Computed values

With SevenNet-l3i5 (machine-learned potential), we obtain for YLaAl2O6 (space group P-3m1) (remark: without LO-TO splitting) a highest zone-center phonon frequency of 812 cm-1.
Calculations on SnSi2Ge3 (space group I-4m2, tetragonal) ((001)-plane biaxial strain: +3%, cell clamped out of plane) with PBE (remark: without LO-TO splitting) yield a highest zone-center phonon frequency of 345 cm-1.